Compound & Space group & System & Method & Heat of formation [eV atom⁻¹] \\
\hline
mawbyite (PbFe2As2O10H2) & - & - & r²SCAN+U & -1.49 \\
tetragonal Zn16Cd15MgSe32 & I-4m2 & - & HSEsol & -0.80 \\
trigonal Ta16RhBa7O48 & P-31m & - & DFT (PBEsol) & -2.92 \\
ZrNbRh6 & P63/mmc & - & r2SCAN meta-GGA & -0.65 \\
monoclinic Nb2Ti3Co3Li4O16 & Cm & - & r2SCAN meta-GGA & -2.55 \\
PbGeS2 & Pmc21 & - & optB86b-vdW & -0.46 \\
cubic PdAsTe & P2_13 & - & r2SCAN meta-GGA & -0.31 \\
tetragonal Ir5VSc2B2 & P4/mbm & - & r2SCAN meta-GGA & -0.86 \\
La(HCO2)3 & R3m & - & r2SCAN meta-GGA & -1.56 \\
Y6C2N & C2/m & - & DFT-LDA & -0.67 \\
rhombohedral Y2N & R-3m & - & r²SCAN+rVV10 & -1.28 \\
tetragonal SnGe2Si & I-42d & - & r²SCAN+rVV10 & 0.04 \\
triclinic PdBi14Br16 & P-1 & - & r²SCAN+rVV10 & -0.56 \\
orthorhombic TaYB4 & Pbam & - & r2SCAN meta-GGA & -0.69 \\
rhombohedral Pd4W & R-3m & - & r²SCAN+rVV10 & 0.00 \\
orthorhombic AlGaSrS4 & Fddd & - & r2SCAN meta-GGA & -1.54 \\
cubic PdFe3 & Fm-3m & - & r2SCAN meta-GGA & 0.02 \\
HfNiGe & Pnma & - & r²SCANh & -0.80 \\
tetragonal ZnMgS2 & P-4m2 & - & HSE06 hybrid DFT & -1.26 \\
orthorhombic SnZnLi2S4 & Pmn2_1 & - & r²SCAN+rVV10 & -1.05 \\
monoclinic Ta2Zn2O7 & C2 & ISPIN = 1 & r²SCANh & -2.52 \\
orthorhombic PdK2Te2 & Immm & - & r²SCAN+rVV10 & -0.93 \\
tetragonal Zn2OS & I-42d & - & r2SCAN meta-GGA & -1.24 \\
monoclinic HoP5 & P2_1/m & - & r2SCAN meta-GGA & -0.65 \\
rhombohedral SmKTe2 & R-3m & - & r²SCAN+rVV10 & -1.67 \\
cubic CuRuHf4 & F-43m & - & r2SCAN meta-GGA & -0.29 \\
triclinic V2FeAgO7 & P-1 & - & r²SCAN+U & -1.93 \\
orthorhombic ZnErRbTe3 & Cmcm & - & r²SCAN+rVV10 & -1.27 \\
orthorhombic Sn3In2Ba3 & Cmcm & - & r²SCAN+rVV10 & -0.73 \\
orthorhombic Bi6In2Ba5 & Pbam & - & r²SCAN+rVV10 & -0.93 \\
hexagonal Hf3N2 & P6_3mc & - & r2SCAN meta-GGA & -1.56 \\
KNdTe2 & R-3m & - & r²SCAN+rVV10 & -1.68 \\